HfPtS2Se2 [Cm], on the lattice of HfSnS2Se2
functional: HSE12s
calculated band gap: 1.06 eV

rhombohedral Ta₂W₅ [R-3m]
functional: PBEsol
E_form: -0.10 eV per atom